{"formula": "wurtzite gallium nitride", "case": "ruthenium atom occupying a gallium lattice site (RuGa), charge +2, spin 1/2, about Cs symmetry, nucleus: Ga with 4 N at 1.92 to 2.07 Å, 3.19 Å from the atom with the most spin", "xc": "DD-PBE0 on HSE06 geometries", "remark": "the isotropic part lacks core polarization", "isotropic ⁶⁹Ga hyperfine coupling a [MHz]": 38.0, "axial ⁶⁹Ga hyperfine coupling b (A∥ = a + 2b) [MHz]": 7.76}
{"formula": "β-gallium oxide", "sg": "C2/m", "case": "oxygen self-interstitial paired with a titanium atom occupying a gallium lattice site (O_i–Ti_Ga), charge 0, spin 1/2, on the Ga site with 6 O at a mean 2.00 Å, about C1 symmetry, nucleus: Ga with 4 O at 1.83 to 1.90 Å, 2.38 Å from the atom with the most spin", "xc": "r2SCAN on HSE06 geometries", "remark": "this charge is never the stable one; the isotropic part lacks core polarization; in a test radical the isotropic part was over 25% off the all-electron value", "isotropic ⁶⁹Ga hyperfine coupling a [MHz]": -34.1, "axial ⁶⁹Ga hyperfine coupling b (A∥ = a + 2b) [MHz]": -0.82}
{"formula": "ZB gallium arsenide", "case": "nitrogen atom occupying an arsenic lattice site paired with a gallium-on-arsenic antisite (NAs–GaAs), charge -1, spin 1/2, about C1 symmetry, nucleus: Ga with 3 As at 2.44 to 2.48 Å and 1 Ga at 2.50 Å, 2.5 Å from the atom with the most spin", "xc": "PBEsol on HSE06 geometries", "remark": "the isotropic part lacks core polarization", "isotropic ⁶⁹Ga hyperfine coupling a [MHz]": 377, "axial ⁶⁹Ga hyperfine coupling b (A∥ = a + 2b) [MHz]": 43.0}